Computed values

| Crystal | Symmetry | Theory | Density of states within about 0.2 eV of the Fermi level [states/eV per atom] |
|---|---|---|---|
| Sn2Ni2La | I4/mmm, #139 | WC | 0.800 |